First-principles data

We ran HSE06 on O-site F (F(O)) in molybdenum dioxide (Fm-3m, #225) (1 out of 32) and found that its computed widest gap near the Fermi level is 2.342 eV, its computed gap between filled and empty levels is 0.000 eV, its net spin moment of the cell is 31 μB and its largest spin moment on one atom is 1.790 μB. When a neutral Te monovacancy (V(Te)) in a sheet of RhTeBr (36-atom cell, chemical potentials of the pure elements) is calculated with r2SCAN (remark: doubtful: it includes the strain energy of another functional's geometry), the defect formation energy is 3.24 eV. We ran r2SCAN on B-site Al (Al(B)) in BaAg2BSe4 (I-42m, #121) (1 out of 4) and found that its lattice constant a is 6.933 Å, its lattice constant c is 8.058 Å, its mean distance from the doped site to its 4 nearest neighbours is 2.364 Å and its change in volume per atom is 2.668 %. We ran HSE03 on TiTa2NbC4 (P4/mmm, #123) and found that its density of states within about 0.4 eV of the Fermi level is 0.274 states/eV per atom. We ran HSE06 on the (100) surface plane of orthorhombic barium germanate (thickness t = 6.8 Å) and found that its computed band gap is 5.15 eV. We ran HSE06 on the (110) surface of RhSn4 (Ccce) (5.5 Å film) and found that its computed band gap is 0.00 eV. We ran r²SCAN+rVV10 on Hf2Zr2Co2In5 (P2/m) and found that its density of states within about 0.4 eV of the Fermi level is 0.483 states/eV per atom. We ran HSE06 on AgZnTe2 (I-42d) and found that its computed band gap is 0.00 eV. When the (10-11) surface of D019 Ti3Sn (P63/mmc) (10.3 Å film) is calculated with HSE06 (remark: doubtful: it includes the strain energy of another functional's geometry), the surface energy is 2.03 J/m2. When ZrTiTa2Sn2Te12 (P1) is calculated with MACE-MPA-0 (machine-learned potential) (remark: doubtful: it includes the strain energy of another functional's geometry), the energy of mixing from ZrTaSnTe6 and TiTaSnTe6 in the Cm structure is 1.077 meV/atom. When Mg7CuSi4 (Pm, #6) (distant dopant pair) is calculated with mBEEF, the density of states within about 0.4 eV of the Fermi level is 0.249 states/eV per atom. When Mn2FePtNi8 (Cm) is calculated with r²SCAN+rVV10 (remark: doubtful: it includes the strain energy of another functional's geometry), the energy of formation is -0.23 eV/atom. When the (100) surface plane of Mg6AuZn (I4/mmm, #139) (thickness t = 11.4 Å) is calculated with PBEsol, the surface energy is 0.82 J/m2. We ran LDA on CrAl2 (I41/amd) and found that its density of states within about 0.4 eV of the Fermi level is 0.644 states/eV per atom, its spin polarisation near the Fermi level is 26.41 % and its largest spin moment on one atom is 2.569 μB. We ran PET-MAD-S 1.6 (machine-learned potential) on Fr-site Ba (Ba(Fr)) in FrNa2Cu3P2 (R-3m, #166) (1 out of 4) (remark: doubtful: it relaxed to a cell whose proportions differ from the given one's by over 8%) and found that its substitution energy is -0.61 eV. When Al2SiTe (I-42d, #122) is calculated with PBEsol, the energy of formation is -0.09 eV/atom. When In4GaP5 (I-4) is calculated with optPBE-vdW, the computed smallest direct gap is 0.736 eV. Measurements on Ga0.2In0.8P (alloy, F-43m) find a band gap of 1.54 eV (single crystal, 300 K, direct, absorption). We ran rSCAN on ordered Cs2As0.5P2.5 (Cm, #8) and found that its computed band gap is 0.98 eV. When the (101) surface plane of Ti3Ru2Cu (P4/mmm, #123) (thickness t = 8.7 Å) is calculated with r2SCAN, the surface energy is 2.69 J/m2. When Ta-site Sr (Sr(Ta)) in Ba2LaTaO6 (R-3, #148) (1 out of 4) is calculated with r²SCAN+D3(BJ)-ATM, the substitution energy is 9.76 eV. We ran r2SCAN on a neutral Rh-on-Ta antisite (next to 6 Pt, 2 Rh and 4 Ta) in Ta6RhPt5 (Immm) (36-atom cell) and found that its mean outward shift of the defect site's first shell of neighbours is -0.026 Å and its largest shift of a host atom is 0.078 Å. We ran r2SCAN on the (110) surface plane of Zn2CdS3 (Cmc21, #36) (thickness t = 11.7 Å) and found that its electron affinity is 3.67 eV. We ran PBEsol on the (100) surface plane of Fe3Al2B2 (Cmmm, #65) (thickness t = 4.3 Å) and found that its computed band gap is 0.00 eV. We ran HSE06 on the (010) surface of CoPt2Ni3 (Cm) (5.3 Å film) and found that its density of states within about 0.2 eV of the Fermi level is 0.273 states/eV per atom, its spin polarisation near the Fermi level is -8.52 % and its largest spin moment on one atom is 2.463 μB. We ran HSE06 on ZrAgIn2 (P4/mmm, #123) and found that its volume is 20.8 Å³/atom. When ordered ScAs0.5Sb0.5 (P4/mmm, #123) is calculated with PET-OMat-S (machine-learned potential) (remark: without LO-TO splitting), the top optical phonon is 255 cm-1. We ran r²SCAN+D3(BJ) on a two-dimensional (2D) nanosheet of RhGaSe3 (P21/m, #11) (1 monolayer) and found that its energy of formation is -0.49 eV/atom. When Na2CdGeO4 (I-4, #82) is calculated with LDA, the mean electron mass is 0.35 m_e. We ran rVV10 on a neutral Se monovacancy (V(Se)) (site 4 of 5) in PtSeTe (P3m1, #156) (45 atoms per supercell) and found that its density of states within about 0.4 eV of the Fermi level is 0.404 states/eV per atom. When CoGaGe (P4/nmm) is calculated with HSE06, the density of states within about 0.2 eV of the Fermi level is 0.241 states/eV per atom, the spin polarisation near the Fermi level is -3.05 % and the largest spin moment on one atom is 0.941 μB. We ran HSE06 on the (11-20) surface plane of MgYAlGe2 (P3m1, #156) (thickness t = 6.4 Å) and found that its computed smallest direct gap is 0.356 eV. We ran r2SCAN on the (100) surface plane of In3Ga2As2Sb3 (I-4m2, #119) (thickness t = 4.4 Å) and found that its ionization energy is 4.81 eV.